Compound; Symmetry; Case; Functional; Remark; Change in the ideal tensile strength from the pure host's [%]
Mo; Im-3m; ordered alloy with W substituting for 1 of 16 Mo atoms, Mo15W (Pm-3m), neutral cell, [100] uniaxial tension with lateral and shear stresses relaxed; RPBE; "not checked against measurements; earlier instabilities weren't tested; too small to tell from the k-mesh's error"; -0.3
TiN; Fm-3m; ordered alloy with W substituting for 1 of 8 Ti atoms, neutral Ti7WN8 cell of symmetry Fm-3m, in tension along [100], other stresses relaxed; GGA-PBEsol; "not checked against measurements; earlier instabilities weren't tested; the pure host has one before its peak; too small to tell from the k-mesh's error"; -0.8